First-principles data

BaAl$_{2}$Se$_{4}$ (space group Cccm, No. 66) was studied in PET-MAD-S 1.6+D3(BJ) (machine-learned potential), where its energy of formation equals -1.53 eV/atom.